Simulation summary

A sheet of TiPtSe2Te2 was studied in HSE06 (remark: doubtful), where its E_vac − E_CBM equals 4.41 eV.
rock-salt potassium chloride(001) (18.7 Å thick) was studied in PBE0@PBE, where its E_vac − E_CBM equals 0.60 eV. Measurements on KCl (Fm-3m) find an electron affinity of 0.413 eV.
Within PBEsol, B3 aluminum antimonide(110) (13.1 Å thick) is found to have an E_vac − E_CBM of 4.28 eV. In the lab, the (110) surface of AlSb (F-43m) shows an electron affinity of 3.65 eV (single crystal, (110) face, photoelectric threshold minus gap).
Sr2CN2Cl2(010) [C2/m, #12] (8.5 Å thick) was studied in revPBE+D3(BJ), where its E_vac − E_CBM equals 1.44 eV.
Within PBE+D3, BAlP2(11-20) [R3m, #160] (5.3 Å thick) is found to have an E_vac − E_CBM of 3.94 eV.
Within HSE06, ordered PbS0.5Se0.5(11-20) [R-3m, #166] (4.2 Å thick) is found to have an E_vac − E_CBM of 2.94 eV.
The (110) facet of stishovite (silica) [P42/mnm, #136] (8.8 Å thick) was studied in PBE, where its E_vac − E_CBM equals 4.00 eV. In the lab, SiO2 (amorphous) shows an electron affinity of 0.9 eV (298 K).
Within PBE, a two-dimensional crystal of As4S2OSe3 (remark: doubtful) is found to have an E_vac − E_CBM of 4.19 eV.